compound; symmetry; method; result
Rh2CoGa; Fm-3m; r²SCAN; volume 13.1 Å³/atom
Li6AuZn; Pm-3, No. 200; r²SCAN; "density 3.94 g/cm³; energy above competing phases 47 meV/atom; cohesive energy 2.00 eV/atom; states at Fermi level 0.34 per eV per atom"
NaCa4Be5Si5; P-6m2, No. 187; GGA-PBEsol; net magnetic moment 0.00 μB/atom
LiV2WO6; R3, No. 146; r²SCAN; "largest atomic moment 1.68 μB; magnetisation 0.00 T"
In2GaPS2; P3m1, No. 156; r2SCAN+rVV10; net magnetic moment 0.00 μB/atom
NaBaGaH6; F-43m, No. 216; r²SCAN; "density 3.47 g/cm³; cohesive energy 2.49 eV/atom"
NiPd2Be2; I4/mmm, No. 139; GGA-PBE; "lowest plasma frequency of any direction 5.36 eV; highest plasma frequency of any direction 6.08 eV; root-mean-square Fermi velocity 6.58 10⁵ m/s; resistivity times mean free path 10.4 10⁻¹⁶ Ω m²; resistivity times mean free path, along the best axis 10.0 10⁻¹⁶ Ω m²; resistivity times mean free path, along the worst axis 11.3 10⁻¹⁶ Ω m²"
MgPb2As2; R-3m; r2SCAN+rVV10; calculated band gap 0.00 eV
TlPbLuF6; F-43m, No. 216; r²SCAN; "density 6.15 g/cm³; energy above competing phases 108 meV/atom; cohesive energy 4.75 eV/atom"
CsLiMoO4; F-43m, No. 216; r²SCAN; "density 3.34 g/cm³; energy above competing phases 7 meV/atom; cohesive energy 5.07 eV/atom"
CdIn2Te3; P3m1, No. 156; r2SCAN with spin-orbit coupling; band gap by r2SCAN with spin-orbit coupling 0.27 eV
ScCd3; P6_3/mmc, No. 194; r²SCAN; phonon-limited resistivity at 300 K 18.9 μΩ cm
ThSi2As4; Cccm, No. 66; HSE; calculated band gap 0.19 eV
CsNb2HO5; P2; r²SCAN; formation energy -2.34 eV/atom
Cs2AuCl4; P-1, No. 2; rev-vdW-DF2; calculated band gap 0.00 eV
MoF3; R-3c, No. 167; r2SCAN+U; calculated least direct gap 4.43 eV